Formula	Space group	Theory	HSE06 main Raman peak position in the region above 50 cm⁻¹ [1/cm]	HSE06 Raman efficiency of the most intense line above 50 cm⁻¹ [10⁻⁹ per cm and steradian]	Total Raman scattering efficiency above 50 cm⁻¹ (HSE06, LO modes excluded) [10⁻⁹ per cm and steradian]	HSE06 area fraction of the strongest peak in the Raman spectrum [%]	Highest Γ-point phonon frequency without LO–TO splitting (HSE06) [1/cm]
orthorhombic Ge2O5Sr	Pbam, #55	HSE06	650	50.0	164.1	30	769